Calculated properties

diamond cubic Si [Fd-3m], Ga on Si's site next to a vacancy of Si, charge 0, spin 1/2, about Cs symmetry, nucleus: Si with 4 Si at 2.36 Å, 5.91 Å from the atom with the most spin, mean of 2 alike / r²SCAN on HSE06 geometries / net spin within the atom's Voronoi cell 0.016 electrons